Simulation summary

We ran B2GP-PLYP-D3(BJ)//ωB97X-D3(BJ) on the reaction CHF₂OCH₃(g) + e⁻ → CHF₂OCH₂⁻(g) + H(g) (parent molecule: difluoromethyl methyl ether) (remark: not checked against measurements) and found that its thermodynamic threshold (T = 0 K) is 3.46 eV. We ran ωB97M-V//ωB97X-D3(BJ) on the gas-phase dissociative electron attachment e⁻ + ZnMe(CF3) → ZnMe⁻ + CF3 (remark: not checked against measurements) and found that its thermodynamic threshold (T = 0 K) is 2.48 eV. When the gas-phase dissociative ionization e⁻ + GaCl3(NMe3) → GaCl2(NMe3)⁺ + Cl + 2 e⁻ is calculated with r²SCAN-D4//ωB97X-D3(BJ) (remark: not checked against measurements), the thermodynamic threshold (T = 0 K) is 10.88 eV. When the gas-phase dissociative ionization e⁻ + HfCl2Br2 → HfClBr2 + Cl⁺ + 2 e⁻ is calculated with PBE0-D3(BJ)//ωB97X-D3(BJ) (remark: not checked against measurements), the thermodynamic threshold (T = 0 K) is 18.15 eV. When the gas-phase dissociative electron attachment e⁻ + GaH2(OtBu) → GaH(OtBu) + H⁻ is calculated with PBE0-D3(BJ)//ωB97X-D3(BJ) (remark: not checked against measurements), the thermodynamic threshold (T = 0 K) is 2.60 eV. When the capture of a free electron by vapor-phase W(CF₃)F₅ with dissociation to WF₅⁻ + CF₃ is calculated with PBE0-D3(BJ)//ωB97X-D3(BJ) (remark: not checked against measurements), the thermodynamic threshold (T = 0 K) is -0.57 eV. We ran B2GP-PLYP-D3(BJ)//ωB97X-D3(BJ) on the gas-phase dissociative ionization e⁻ + AlMe(OiPr) → Al(OiPr) + CH3⁺ + 2 e⁻ (remark: not checked against measurements) and found that its thermodynamic threshold (T = 0 K) is 11.12 eV. We ran ωB97M-V//ωB97X-D3(BJ) on the gas-phase dissociative ionization e⁻ + InH3(NHMe2) → InH3⁺ (as loosely held pieces) + HNMe2 + 2 e⁻ (remark: not checked against measurements) and found that its thermodynamic threshold (T = 0 K) is 10.54 eV. When the gas-phase dissociative ionization e⁻ + WO2Et2 → W(O)Et2 + O⁺ + 2 e⁻ is calculated with PBE0-D3(BJ)//ωB97X-D3(BJ) (remark: not checked against measurements; a ground state's spin is unsure), the thermodynamic threshold (T = 0 K) is 21.39 eV. We ran ωB97M-V//ωB97X-D3(BJ) on dissociative ionization of gas-phase SbH₂F by electron impact to give SbH₂⁺ + F + 2e⁻ (remark: not checked against measurements) and found that its thermodynamic threshold (T = 0 K) is 12.93 eV. We ran PBE0-D3(BJ)//ωB97X-D3(BJ) on the gas-phase dissociative electron attachment e⁻ + Pd(acac)2 → Pd(acac) + acac⁻ (acac: acetylacetonato) (remark: not checked against measurements) and found that its thermodynamic threshold (T = 0 K) is 0.75 eV. We ran PBE0-D3(BJ)//ωB97X-D3(BJ) on the gas-phase dissociative ionization e⁻ + GeCp(OH) → GeCp + OH⁺ + 2 e⁻ (remark: not checked against measurements) and found that its thermodynamic threshold (T = 0 K) is 17.15 eV. When the gas-phase dissociative ionization e⁻ + As(OMe) → As⁺ + OCH3 + 2 e⁻ is calculated with CCSD(T)//ωB97X-D3(BJ) (remark: not checked against measurements; an atom's spin-orbit lowering may be too small), the thermodynamic threshold (T = 0 K) is 12.45 eV. When the gas-phase dissociative electron attachment e⁻ + CF2ClCF2Cl → CF2ClCFCl + F⁻ (parent molecule: 1,2-dichlorotetrafluoroethane) is calculated with ωB97M-V//ωB97X-D3(BJ) (remark: not checked against measurements), the thermodynamic threshold (T = 0 K) is 1.62 eV. We ran PBE0-D3(BJ)//ωB97X-D3(BJ) on the gas-phase dissociative ionization e⁻ + AsH2(NCO) → AsH(NCO)⁺ + H + 2 e⁻ (remark: not checked against measurements) and found that its thermodynamic threshold (T = 0 K) is 11.44 eV. When the gas-phase dipolar dissociation e⁻ + BH(AsH₃) → BH⁻ + AsH₃⁺ + e⁻ is calculated with B2GP-PLYP-D3(BJ)//ωB97X-D3(BJ) (remark: not checked against measurements; a ground state's spin is unsure; a species has a lower, rearranged form; the neutral has a lower form), the thermodynamic threshold (T = 0 K) is 9.90 eV. We ran r²SCAN-D4//ωB97X-D3(BJ) on the formation of the TiCl⁺/F⁻ ion pair in electron collisions with free TiFCl molecules (remark: not checked against measurements) and found that its thermodynamic threshold (T = 0 K) is 10.29 eV. We ran B2GP-PLYP-D3(BJ)//ωB97X-D3(BJ) on the gas-phase dissociative ionization e⁻ + MoCpH(CO) → MoH(CO) + Cp⁺ + 2 e⁻ (remark: not checked against measurements) and found that its thermodynamic threshold (T = 0 K) is 12.63 eV. We ran PBE0-D3(BJ)//ωB97X-D3(BJ) on the gas-phase dissociative ionization e⁻ + ZrCl2(NMe2)2 → ZrCl(NMe2)2 + Cl⁺ + 2 e⁻ (remark: not checked against measurements) and found that its thermodynamic threshold (T = 0 K) is 18.12 eV. When dissociative ionization of gas-phase WOBr by electron impact to give WO⁺ + Br + 2e⁻ is calculated with ωB97M-V//ωB97X-D3(BJ) (remark: not checked against measurements), the thermodynamic threshold (T = 0 K) is 11.78 eV. When dissociative ionization of gas-phase GeFBr by electron impact to give GeF⁺ + Br + 2e⁻ is calculated with CCSD(T)//ωB97X-D3(BJ) (remark: not checked against measurements), the thermodynamic threshold (T = 0 K) is 11.05 eV. We ran ωB97M-V//ωB97X-D3(BJ) on the gas-phase ion-pair formation e⁻ + GeF(NH2)3 → GeF(NH2)2⁺ + NH2⁻ + e⁻ (remark: not checked against measurements) and found that its thermodynamic threshold (T = 0 K) is 10.20 eV. We ran ωB97M-V//ωB97X-D3(BJ) on the gas-phase ion-pair formation e⁻ + CoEt(CO)3 → CoEt(CO)2⁻ (rearranged) + CO⁺ + e⁻ (remark: not checked against measurements; the double hybrid and the other functionals disagree; spin-contaminated) and found that its thermodynamic threshold (T = 0 K) is 14.24 eV. When the gas-phase ion-pair formation e⁻ + SiCl2(NCMe) → SiCl2⁻ + MeCN⁺ + e⁻ (NCMe: acetonitrile) is calculated with B2GP-PLYP-D3(BJ)//ωB97X-D3(BJ) (remark: not checked against measurements), the thermodynamic threshold (T = 0 K) is 11.35 eV. We ran r²SCAN-D4//ωB97X-D3(BJ) on the gas-phase electron-impact dissociative ionization MoF₃Cl + e⁻ → F⁺ + MoF₂Cl + 2e⁻ (remark: not checked against measurements) and found that its thermodynamic threshold (T = 0 K) is 22.31 eV. When the gas-phase dissociative electron attachment e⁻ + SiCl(NHMe) → Si(NHMe) + Cl⁻ is calculated with PBE0-D3(BJ)//ωB97X-D3(BJ) (remark: not checked against measurements), the thermodynamic threshold (T = 0 K) is 0.94 eV. When CF₂⁻ formation from CHF₂CF₂ by gas-phase DEA with loss of neutral CHF₂ (parent molecule: 1,1,2,2-tetrafluoroethyl radical) is calculated with CCSD(T)//ωB97X-D3(BJ) (remark: not checked against measurements), the thermodynamic threshold (T = 0 K) is 2.13 eV. When the gas-phase ion-pair formation e⁻ + SiMe(OMe)2 → SiMe(OMe)⁺ + OCH3⁻ + e⁻ is calculated with r²SCAN-D4//ωB97X-D3(BJ) (remark: not checked against measurements), the thermodynamic threshold (T = 0 K) is 9.66 eV. When the gas-phase ion-pair formation e⁻ + GaMe(SiMe3) → Ga(SiMe3)⁺ + CH3⁻ + e⁻ is calculated with r²SCAN-D4//ωB97X-D3(BJ) (remark: not checked against measurements), the thermodynamic threshold (T = 0 K) is 8.35 eV. We ran r²SCAN-D4//ωB97X-D3(BJ) on the capture of a free electron by vapor-phase W(C₂H₄)(CO)₅ with dissociation to W(C₂H₄)(CO)₄⁻ + CO (remark: not checked against measurements) and found that its thermodynamic threshold (T = 0 K) is -0.14 eV. We ran ωB97M-V//ωB97X-D3(BJ) on the gas-phase dissociative electron attachment e⁻ + AsMe2(SMe) → AsMe(SMe)⁻ + CH3 (remark: not checked against measurements) and found that its thermodynamic threshold (T = 0 K) is 1.44 eV. When the gas-phase dissociative electron attachment e⁻ + Rh(thd) → Rh⁻ + thd (thd: 2,2,6,6-tetramethyl-3,5-heptanedionato) is calculated with r²SCAN-D4//ωB97X-D3(BJ) (remark: not checked against measurements; a ground state's spin is unsure; an atom's spin-orbit lowering may be too small), the thermodynamic threshold (T = 0 K) is 2.46 eV.